| compound | space group | system | method | remark | isotropic ⁷³Ge hyperfine coupling a [MHz] | axial ⁷³Ge hyperfine coupling b (A∥ = a + 2b) [MHz] |
|---|---|---|---|---|---|---|
| 4H-SiC | P6₃mc | B–Ge defect pair (B_C–Ge_Si), 4H polytype, charge 0, spin 1/2, on the hexagonal site of Si and the quasi-cubic site of C, about C1 symmetry, nucleus: Ge with 3 C at 1.94 to 1.99 Å and 1 B at 2.01 Å, part of the defect, 2.01 Å from the atom with the most spin | DD-PBE0 on HSE06 geometries | the isotropic part lacks core polarization | -1.38 | -6.76 |
| cubic Y₂O₃ | - | Ge–O defect pair (Ge_Y–Oᵢ), charge +2, spin 1/2, on the Y site with 6 O at a mean 2.28 Å, about C1 symmetry, nucleus: Ge with 5 O at 1.80 to 1.97 Å, part of the defect, 3.09 Å from the atom with the most spin | r²SCAN on HSE06 geometries | the isotropic part lacks core polarization | 1.83 | -0.08 |
| rutile GeO₂ | - | Tc-on-Ge substitution (Tc_Ge), charge -1, spin 1, about D2h symmetry, nucleus: Ge with 6 O at 1.85 to 1.93 Å, 3.42 Å from the atom with the most spin, mean of 4 alike | r²SCAN on HSE06 geometries | rough, as it's sensitive to the k-mesh; the isotropic part lacks core polarization | 5.50 | -0.05 |
| Ge | - | As–vacancy defect pair (As_Ge–Vac_Ge), at the measured lattice, charge 0, spin 1/2, about Cs symmetry, nucleus: Ge with 3 Ge at 2.47 to 2.55 Å, 3.52 Å from the atom with the most spin, mean of 2 alike | HSE | probably depends on the cell's size; sensitive to the k-mesh; the isotropic part lacks core polarization | -34.1 | -1.93 |
| Al1 N1 | - | Ge–vacancy defect pair (Ge_Al–Vac_Al), charge +1, spin 3/2, about Cs symmetry, nucleus: Ge with 4 N at 1.81 to 1.89 Å, part of the defect, 3.75 Å from the atom with the most spin | r²SCAN on HSE06 geometries | the isotropic part lacks core polarization | 1.77 | -0.05 |
| zinc-blende SiGe | F-43m | interstitial vanadium (V, which isn't a vacancy), an ordered alloy, charge +1, spin 2, about Td symmetry, nucleus: Ge with 4 Si at 2.40 Å, 6.21 Å from the atom with the most spin, mean of 24 alike | r²SCAN on HSE06 geometries | the ground state is unsure; a mean over unlike nuclei or directions; the isotropic part lacks core polarization | -0.73 | -0.05 |
| β-Si₃N₄ | - | Ge–Ge defect pair (Ge_Si–Ge_Si), charge -1, spin 1/2, about C1 symmetry, nucleus: Ge with 4 N at 1.81 to 1.83 Å, part of the defect, 3.2 Å from the atom with the most spin | PBEsol on HSE06 geometries | this charge is never the stable one; the isotropic part lacks core polarization | -1.87 | -0.23 |
| sapphire (Al₂O₃) | - | Ga–Ge defect pair (Ga_Al–Ge_Al), charge 0, spin 1/2, about C3 symmetry, nucleus: Ge with 6 O at 1.97 to 2.12 Å, part of the defect and with the most spin | HSE | this charge is never the stable one; the isotropic part lacks core polarization | -1644 | -0.49 |
| α-quartz SiO₂ | - | Ga–Ge defect pair (Ga_Si–Ge_Si), charge 0, spin 1/2, about C1 symmetry, nucleus: Ge with 4 O at 1.71 to 1.81 Å, part of the defect, 1.81 Å from the atom with the most spin | r²SCAN on HSE06 geometries | HSE06, which gave the structure, may spread the hole too far; the isotropic part lacks core polarization | 16.5 | 0.40 |
| m-ZrO₂ | - | Ge–Sr defect pair (Ge_Zr–Sr_Zr), charge -1, spin 1/2, about C1 symmetry, nucleus: Ge with 6 O at 1.85 to 2.05 Å, part of the defect, 2.92 Å from the atom with the most spin | HSE | this charge is never the stable one; the isotropic part lacks core polarization | 7.16 | 0.21 |